HfTiCSi in Pm, no. 6 / mBEEF (remark: doubtful: it includes the strain energy of another functional's geometry) / E_form: -0.73 eV per atom
BeHgSi2As4 in I-4, no. 82 / WC (remark: doubtful: it includes the strain energy of another functional's geometry) / E_form: -0.07 eV per atom
Sc2GaS in P63/mmc, no. 194 / r²SCAN / E_form: -1.34 eV per atom
TaWRh4Ni2 in Amm2, no. 38, 1/1 SL / AM05 (remark: doubtful: it includes the strain energy of another functional's geometry) / E_form: -0.37 eV per atom
SnGeSi2C2 in I-4m2, no. 119, 1/1 SL / r²SCAN / E_form: 0.45 eV per atom
MoWB4 in R3m, no. 160, 1/1 SL / SevenNet-l3i5 (machine-learned potential) / E_form: -0.41 eV per atom
Cr2Mn3Al in P4/mmm, no. 123 / MACE-MPA-0 (machine-learned potential) / E_form: -0.15 eV per atom
Ca2ZnCdP2 in Cm, no. 8, 1/1 SL / optB88-vdW (remark: doubtful: it includes the strain energy of another functional's geometry) / E_form: -0.81 eV per atom
Zr3Ta3Ir2 in R32, no. 155 / GGA-PBEsol / E_form: -0.42 eV per atom
AlB2-type TiB2 in P6/mmm, no. 191 / PET-MAD-S 1.6 (machine-learned potential) / E_form: -1.12 eV per atom [measured: formation enthalpy = -323.84 kJ/mol, or -1.1188 eV/atom (AlB2 type, 298 K)]
Mg4PdPtCu6 in R-3m, 2 + 2 superlattice / vdW-DF2 (remark: doubtful: it includes the strain energy of another functional's geometry) / E_form: -0.31 eV per atom
Pt10SnPb in Pmma, no. 51, 2/2 SL / GGA-PBEsol / E_form: -0.11 eV per atom
Hf2ZrScNb4 in Cmm2, no. 35, 2/2 SL / PET-OMat-S (machine-learned potential) / E_form: 0.10 eV per atom
BaSrO4 in P-1, 2 + 2 superlattice / rSCAN (remark: doubtful: it includes the strain energy of another functional's geometry) / E_form: -2.05 eV per atom
Cr2TiSe4 in C2/m, no. 12 / r²SCAN / E_form: -1.01 eV per atom
TaAs in I41md / r²SCAN / E_form: -0.63 eV per atom